Formula	Symmetry	Case	Functional	Remark	Result
Al1 Hf1 Pt1	P31m, #157	neutral platinum-site vacancy (next to 6 Al and 3 Hf), supercell size: 27 atoms	DFT-r2SCAN	-	density of states N(E) averaged over approximately E_F ± 0.4 eV 0.433 states/eV per atom
C5 Mo2 Si2 Ti1	R3m, #160	titanium-site tungsten, 1 in every 4 substituted	DFT-PBEsol	-	density of states N(E) averaged over approximately E_F ± 0.4 eV 0.358 states/eV per atom
Mn3 Si1	Fm-3m, #225	silicon-site bismuth, doped with 12.5% bismuth	optB88-vdW	doubtful	density of states N(E) averaged over approximately E_F ± 0.4 eV 0.889 states/eV per atom; spin polarization ratio near the Fermi energy 71.38 %; net spin magnetisation per cell 9.128 μB; maximum spin magnetic moment on a single atom 2.539 μB
Ag1 Al3 Cu1 Sc1	P63/mmc, #194	-	DFT (LDA)	-	density of states N(E) averaged over approximately E_F ± 0.4 eV 0.326 states/eV per atom
La2Zn3Al6	P31m	Lu substituting for La, 1 in 6	DFT-HSE06	-	density of states N(E) averaged over approximately E_F ± 0.4 eV 0.229 states/eV per atom
WMo8Pt3	P2/m	neutral Pt-on-Mo antisite (site 5 of 5), 24-atom cell	HSE03	-	density of states N(E) averaged over approximately E_F ± 0.4 eV 0.649 states/eV per atom
Al1 Ga4 Ni1	I4/mcm, #140	-	r2SCAN+SOC	doubtful	density of states N(E) averaged over approximately E_F ± 0.4 eV 0.191 states/eV per atom
I1 N2 Sr2	P-1, #2	strontium-site lanthanum, 1 in every 12 substituted	vdW-DF-cx	-	density of states N(E) averaged over approximately E_F ± 0.4 eV 0.387 states/eV per atom
Co4 Ge2 Hf3 Si2	C2/m, #12	hafnium-site vanadium (6-fold site), 1 in every 9 substituted	DFT-r2SCAN	-	density of states N(E) averaged over approximately E_F ± 0.4 eV 0.609 states/eV per atom
Mo2 O4 Zn1	P-1, #2	-	HSEsol	-	density of states N(E) averaged over approximately E_F ± 0.4 eV 0.140 states/eV per atom
Ga2 O2 Sc5 Y1	Amm2, #38	-	HSEsol+SOC	-	density of states N(E) averaged over approximately E_F ± 0.4 eV 0.533 states/eV per atom
Cu1 Ga1 Mg3 Pd1 Y3	P-6, #174	copper-site cadmium, doped with 16.7% cadmium	r2SCAN+SOC	-	density of states N(E) averaged over approximately E_F ± 0.4 eV 0.670 states/eV per atom
Y3CTe	Cmcm	-	v2-sregTM	-	density of states N(E) averaged over approximately E_F ± 0.4 eV 0.751 states/eV per atom
In3 Mg4	P63/m, #176	magnesium-site copper (next to 9 In and 3 Mg), 1 in every 16 substituted	r2SCAN+SOC	-	density of states N(E) averaged over approximately E_F ± 0.4 eV 0.367 states/eV per atom
Cu3 O4 Y1	Pm-3n, #223	oxygen-site fluorine, 1 in every 16 substituted	DFT-HSE06	-	density of states N(E) averaged over approximately E_F ± 0.4 eV 0.259 states/eV per atom
Pt2 S1 Se7 Zr2	P3m1, #156	selenium-site phosphorus (site 3 of 7), 1 in every 21 substituted	DFT-r2SCAN	-	density of states N(E) averaged over approximately E_F ± 0.4 eV 0.140 states/eV per atom